Calculated properties

Within DFT (r2SCAN), RhPt (space group I4$_1$/amd) is found to have a resistivity × MFP, worst axis of 4.70 ×10⁻¹⁶ Ω m².